Calculated properties

At the HSE level, monoclinic Ba2CoF6 [C2/m, #12] shows a calculated band-gap energy of 5.0 eV.

At the HSE level, SrMg14MnO16 [Pmmm] shows a calculated band-gap energy of 3.0 eV.

According to HSE, monoclinic As3Ca3Dy [Cc, #9] (remark: 4f levels left out) has a calculated band-gap energy of 1.4 eV.

At the HSE level, K3Hg2SbO6 [C2/m] shows a calculated band-gap energy of 2.7 eV.

According to HSE, monoclinic FO6P2Sb [C2/c, #15] has a calculated band-gap energy of 5.3 eV.

According to HSE, trigonal Cr2CsEuO8 [P-3m1, #164] has a calculated band-gap energy of 3.4 eV.

At the r²SCAN level, Ti4Ni15Pd [P4/mmm] shows a calculated band-gap energy of 0.0 eV.

According to HSE, Pt7SnGe2 [I4/mmm] has a calculated band-gap energy of 0.0 eV.

According to HSE, In5GaSn2 [Pbam] has a calculated band-gap energy of 0.0 eV.

At the HSE level, monoclinic CaCrOTe2 [C2/m, #12] shows a calculated band-gap energy of 0.0 eV.

According to HSE, monoclinic CrFe3P4 [Pm, #6] has a calculated band-gap energy of 0.0 eV.

At the r2SCAN+U level, tetragonal Cu3O8Pb2SmSr2 [P4/mmm, #123] (remark: 4f levels left out) shows a calculated band-gap energy of 1.0 eV.

At the r2SCAN+U level, trigonal AsCoO6Ru [P-31c, #163] shows a calculated band-gap energy of 0.8 eV.

At the HSE level, monoclinic Mg3N6TiZr2 [C2/m, #12] shows a calculated band-gap energy of 1.7 eV.

At the HSE level, trigonal AgCs2I6Np [P-3m1, #164] shows a calculated band-gap energy of 3.1 eV.

According to r²SCAN, tetragonal Ir5Mg2Si2Ti [P4/mbm, #127] has a calculated band-gap energy of 0.0 eV.

According to HSE, monoclinic As2O6Rb2Sr [C2/m, #12] has a calculated band-gap energy of 5.1 eV.

At the r2SCAN+rVV10 level, monoclinic C6H14O9 [C2/c, #15] shows a calculated band-gap energy of 5.3 eV.

According to HSE, triclinic C12H13NO3RuSi [P-1, #2] has a calculated band-gap energy of 3.5 eV.

According to r²SCAN, hexagonal Al4GaMo [P6322, #182] has a calculated band-gap energy of 0.0 eV.

According to HSE, trigonal BiCdIrO6 [P-31c, #163] has a calculated band-gap energy of 0.8 eV.

At the HSE level, monoclinic GeSSc4Se2 [P2/m, #10] shows a calculated band-gap energy of 0.0 eV.

At the HSE level, hexagonal BaCF2O3Zn [P63/m, #176] shows a calculated band-gap energy of 7.2 eV.

At the HSE level, tetragonal Br2CsF11 [I4/mcm, #140] shows a calculated band-gap energy of 4.4 eV.